DFT results

wurtzite aluminum nitride, Er dopant on an Al site (Er_Al) by DD-RSH-CAM (remark: 4f levels left out) -> charge-state transition level (+/0) referenced to the VBM 0.74 eV, charge-state transition level (+/0) under the CBM 5.66 eV
water-solvated [Ta(C4H2O4)(OH)3(H2O)] complex, octahedral, singlet, ligand bound by 2 carboxyl O; ligand, in any protonation state: maleate by ωB97M-V/SMD//B3LYP-D4 with no outer waters -> IAO partial charge of Ta 2.00 e, intrinsic atomic orbital charge on the maleate ligand -1.17 e, average OH ligand charge (IAO) -0.34 e, sum of IAO atomic charges over the coordinated water molecule 0.19 e, max q_IAO(H) 0.446 e